Crystal & Space group & Functional & Result \\
\hline
NiAu₂Zn₅ & I4/mmm & DFT-r2SCAN & width of hyperbolic range 0.00 eV; mean interband ε2 from 800 to 2500 nm 36 \\
Zr₂NiIr₂CuAl₂ & P4̄m2 & DFT-r2SCAN & states at the Fermi level per eV per atom of its element (Zr 4d) 0.49; states at the Fermi level per eV per atom of its element (Ni 3d) 0.17; states at the Fermi level per eV per atom of its element (Ir 5d) 0.25; states at the Fermi level per eV per atom of its element (Cu 3d) 0.22; states at the Fermi level per eV per atom of its element (Al 3p) 0.24 \\
GaAlO3 & Pna21 & DFT-r2SCAN & mean Bader charge (Ga) 2.02 e; mean Bader charge (Al) 2.58 e; mean Bader charge (O) -1.53 e \\
LaPt2GeSi & P4/nmm & DFT-r2SCAN & interband ε2 (0.5 eV) 53; interband ε2 (0.75 eV) 41; interband ε2 (1 eV) 33; interband ε2 (1.25 eV) 27; interband ε2 (1.5 eV) 19; interband ε2 (2 eV) 12 \\